Calculated properties

crystal; space group; case; functional; remark; result
orthorhombic YLa3Mg2O8; Amm2; -; MACE-MPA-0 (machine-learned potential); -; enthalpy of formation -3.28 eV/atom
orthorhombic NbTaRb2O6; Imm2; [010]–[100] shear strain: +3.38%; HSE; -; m_e* 0.56 mₑ
tetragonal NiRhLa2B2N2; P-4m2; -; HSE12; -; volume per atom 13.3 Å³/atom
trigonal PtZr2S6; P-3m1; -; HSE06+D3(BJ); -; enthalpy of formation -1.39 eV/atom
tetragonal Au3Y4Sb; I4/mmm; -; r²SCAN; -; "density of states N(E) averaged over approximately E_F ± 0.2 eV 0.666 states/eV per atom; stiffness matrix element C11 114.9 GPa; stiffness matrix element C12 67.37 GPa; stiffness matrix element C13 66.60 GPa; stiffness matrix element C33 124.7 GPa; stiffness matrix element C44 -69.10 GPa"
Ba3RuSb2O6; P-3m1; -; r²SCAN; -; enthalpy of formation -1.90 eV/atom
Ta7Ni; I4/mmm; at 1.5 GPa; DFT-LDA; -; density of states N(E) averaged over approximately E_F ± 0.2 eV 0.742 states/eV per atom
rhombohedral SrPbPBr; R3m; -; DSH; -; calculated smallest valence-to-conduction band gap at the same k-point 2.225 eV
tetragonal Cu5Hg; P4/mmm; -; PBEsol+D3(BJ); doubtful: it includes the strain energy of another functional's geometry; ΔE (vs. P-62m phase) 2.19 meV/atom
NbCr2Se5S; Cm; +1% uniaxial strain along [010]; r2SCAN+rVV10; -; net magnetization 0.58 μB per atom
monoclinic zinc tungstate; -; at the lattice parameters of MnWO4; HSEsol; -; calculated smallest valence-to-conduction band gap at the same k-point 4.304 eV
CB4Cl6O; R3m; at 2 GPa; HSE06+D3; -; calculated electronic band gap 5.30 eV